NaSrHfNbO6 (F-43m), +2% biaxial strain in the (001) plane by r²SCAN => volume per atom 14 Å^3/atom
AlB6N7 (No. 146) by GFN1-xTB (tight binding) => lowest Γ-point phonon frequency excluding acoustic modes (imaginary reported as negative) 160.4 cm⁻¹
InGa5P6 (No. 25) by GGA-PBEsol => maximum distance from In to its first-shell neighbors 2.521 angstrom
Y2AuAg3 (No. 99) by HSE => volume per atom 21 Å^3/atom